DFT results

compound; space group; theory; result
TlScSnS3; Cmcm; r2SCAN+rVV10; "convex hull distance ΔE_hull 123 meV atom⁻¹; cohesive energy 4.33 eV/atom; crystal density 4.82 g/cc; ΔHf (incl. SOC) -1.099 eV/atom"
La6In5Bi; Immm, No. 71; r²SCAN; "mean net atomic charge of La from Bader analysis 1.16 e; mean net atomic charge of In from Bader analysis -1.12 e; mean net atomic charge of Bi from Bader analysis -1.38 e"
TaW; Cmmm, No. 65; r²SCAN; "Bader volume averaged over Ta sites 15.3 Å3; Bader volume averaged over W sites 18.2 Å3"
Pb2InNpCl8; P2/m, No. 10; r2SCAN+U; Js 0.12 T